crystal & space group & system & method & remark & result \\
\hline
gallium antimonide & - & magnesium in an interstitial position, charge state +2, free-carrier scattering neglected & PBEsol (partly with r²SCAN force constants) + T-matrix and Boltzmann transport & the same calculation in r2SCAN missed its lab check on dopants that give free carriers; the defect's scattering is probably a little low; the host's gap nearly or wholly closes in this functional & lattice thermal conductivity (LTC) with 1 × 10^17 defects/cm^3 at room temperature 29.9 W/m·K; κ$_{L}$ at room temperature with 1 × 10¹⁸ defects/cm³ 29.8 W/m·K; phonon contribution to the thermal conductivity at room temperature with 1 × 10¹⁹ defects per cm³ 28.9 W/m·K; lattice thermal conductivity at room temperature for a defect concentration of 1 × 10²⁰ cm⁻³ 23.3 W/m·K; κ$_{L}$ at room temperature with 1 × 10²¹ defects/cm³ 12.8 W/m·K \\
monoclinic hafnium oxide & P2$_{1}$/c & tungsten–sulfur complex (W$_\text{Hf}$–S$_\text{O}$), q = +1, S = 1/2, 4-fold coordinated O site with a mean Hf–O distance of 2.20 Å, approximate C1 symmetry & DD-PBE0 on HSE06 geometries & - & total spin-up minus spin-down population of the Hf atoms 0.04 electrons; total spin-up minus spin-down population of the O atoms 0.19 electrons; total spin-up minus spin-down population of the S atoms 0.03 electrons; total spin-up minus spin-down population of the W atoms 0.73 electrons \\
Ru substituting for Sc at the coincidence interface of Al3Sc(111) with Ti-terminated TiN(111) & - & one solute atom per 0.87 nm², matched at 1:4 surface cells, rotated by 0°, TiN strained by -3.4% and -3.4% & GGA-PBEsol & not checked against measurements; an idealized interface, with no sites tried inside the TiN & ΔE$_{seg}$ for the lowest-energy segregation site, bulk Al$_{3}$Sc substitutional reference (negative = attractive) -1.34 eV \\
interstitial F in amorphous In-Ga oxide (In:Ga = 1:1) & - & mean over sites & HSE06 (relaxed in HSE06) + transition-state theory with r²SCAN prefactors & a learned potential made the glass; not checked against measurements; a lower hop is often missed; one hop doesn't show how mobile it is & log10 of the lowest-barrier F jump rate, s⁻¹, charge state -1, T = 100 °C -0.8; log10 of the lowest-barrier F jump rate, s⁻¹, charge state -1, T = 250 °C 3.1; log10 of the lowest-barrier F jump rate, s⁻¹, charge state -1, T = 400 °C 5.3 \\
Si(110) surface with all other sites capped by H & - & band of the bend of SiH bonded to three Si (the higher in wavenumber of 2 such; 2 modes per cell) at the reacting site after the step Ge2H6(g) → GeH3* + GeH3* (at two bonded surface atoms (bare Ge and bare Ge)), 1.3 nm² surface cell & GGA-PBEsol & the product may have lower forms & harmonic freq. (intensity-weighted avg.) 606 cm⁻¹ \\
vanadium disilicide & P6$_{2}$22 & O at a vacancy trap on the Si sublattice & RPBE on rescaled r²SCAN geometries & not checked against measurements & base-10 logarithm of the number of vacancies per host atom needed to bind half of the oxygen atoms at 100 °C -25.6; base-10 logarithm of the number of vacancies per host atom needed to bind half of the oxygen atoms at 400 °C -14.3; base-10 logarithm of the number of vacancies per host atom needed to bind half of the oxygen atoms at 800 °C -9.0 \\
the second intermediate in the aqueous cleavage of the Si-Si bond of Si(SiH3)2(OH)-SiH3 (a cluster model of silicon) by OH⁻ & - & 6 further explicit waters, etchant at 1 mol/L, associative path; at this point: with the bond broken and a new group on the center & ωB97M-V/SMD//B3LYP-D4 & - & IAO atomic charge at the Si centre 1.03 e; partial charge on the leaving silicon from intrinsic atomic orbital analysis -0.24 e \\
cubic Y2O3 & Ia-3 & Cu on Y's site, charge +2, spin 1, on the Y site with 6 O at a mean 2.28 Å, about C1 symmetry, nucleus: O with 4 Y at 2.18 to 2.39 Å, 2.76 Å from the atom with the most spin & r²SCAN on HSE06 geometries & a lower, rearranged state exists; in a test radical the isotropic part was over 25% off the all-electron value & isotropic hyperfine parameter a for ¹⁷O -11.4 MHz; ¹⁷O anisotropic HFCC A$_{aniso}$ (A∥ = A$_{iso}$ + 2A_aniso) -8.92 MHz \\
adsorbed Si atom on C11b WSi$_{2}$(101) with Si termination & - & ideal surface with the energetically preferred termination & PBEsol + transition-state theory with r²SCAN vibrations & the same calculation in r2SCAN missed its lab check on pure metals' adatoms; this ideal face wouldn't be stable in equilibrium & log10 of the defect diffusivity perpendicular to [010] in cm²/s at 300 °C -7.6 \\
zinc blende Al0.67Sc0.33N with C on 4.17% of the anion sites and O on 4.17% of the anion sites & - & fully relaxed, single Al$_{32}$Sc$_{16}$C$_{2}$N$_{44}$O$_{2}$ SQS & HSE06 on r²SCAN+rVV10 geometries & not checked against measurements & VBO vs. wurtzite phase, anion-site alignment 0.07 eV; ΔCBM vs. wurtzite, anion alignment -0.59 eV \\
densified amorphous SiO2 & - & reaction Si-O + H2 → Si-H + H-O of one molecule with one Si-O bond, at one 1.61 Å bond picked as typical, with the attacked Si bonded to 4 O, and the leaving O to 2 Si at an angle of 142° to the bond & transition-state theory on r²SCAN+rVV10 & not checked against measurements; the glass is a bond-switching model; no tunnelling or back reaction & log10(A/s⁻¹) at 25 °C (ZPE term included in A) 10.4; common logarithm of the rate constant in s⁻¹ at T = 400 °C, given a molecule neighboring the bond -10.1; reaction rate per bond at 400 °C in equilibrium with a gas reservoir at 1 bar (log10 of the value in s⁻¹) -15.1; log10(A/s⁻¹) at 400 °C (ZPE term included in A) 10.5; common logarithm of the rate constant in s⁻¹ at T = 900 °C, given a molecule neighboring the bond -1.4; reaction rate per bond at 900 °C in equilibrium with a gas reservoir at 1 bar (log10 of the value in s⁻¹) -5.9 \\
a bilayer of MoSiGeN4 (N-Ge-N-Mo-N-Si-N from the bottom) on WSi2N4 in AbBcBbA AbBcBbA stacking & - & sites lettered from the bottom, anions in capitals, strained to a common lattice & HSE06-D3(BJ) on r²SCAN+rVV10 geometries & not checked against measurements; sensitive to the layer spacing, which this method didn't relax & ΔE relative to AbBcBbA BcCaCcB stacking 95.89 meV per unit cell \\